At the HSE06 hybrid DFT level, magnesium-site bismuth in MgIn2SnAs4 in I-42m (1 out of 5) shows a ΔE_sub of 2.90 eV. At the MACE-MPA-0 (machine-learned potential) level, beryllium-site aluminum in BeSnPAs in Cc (1 out of 8) shows a ΔE_sub of -0.33 eV. According to DFT-LDA, In substituting for Bi (6-fold site) in laitakarite (Bi4Se3) in R-3m (1 in 16) has a ΔE_sub of -0.23 eV. At the PET-OMat-S (machine-learned potential) level, gadolinium-site hafnium in GdPd2In in Fm-3m (1 out of 8) shows a ΔE_sub of 0.27 eV. According to HSE06 hybrid DFT, Zr substituting for Sc in ScIn in P4/mmm (1 in 16) has a ΔE_sub of 0.25 eV. At the r2SCAN meta-GGA level, carbon-site nitrogen (next to 2 Nb and 2 Si) in NbSi2C3 in Cm (1 out of 15) shows a ΔE_sub of -1.87 eV. At the mBEEF level, vanadium-site iron in α-trizinc divanadate (1 out of 4) (remark: doubtful: it includes the strain energy of another functional's geometry) shows a ΔE_sub of 5.78 eV. According to DFT-LDA, nitrogen-site bromine in rock salt gallium mononitride (1 out of 27) (remark: doubtful: it includes the strain energy of another functional's geometry) has a ΔE_sub of 4.25 eV.